* Cd3Hg3S5Se (P3m1): SevenNet-0 (machine-learned potential) formation energy -0.38 eV/atom